First-principles data

HSE06 hybrid DFT run on tetragonal Zr2PdP3 (P-4m2) finished: lowest Γ-point phonon frequency excluding acoustic modes (imaginary reported as negative) = 68.16 cm-1
DFT (PBEsol) run on rhombohedral CuTlO2 (R-3m) finished: lowest Γ-point phonon frequency excluding acoustic modes (imaginary reported as negative) = 107.3 cm-1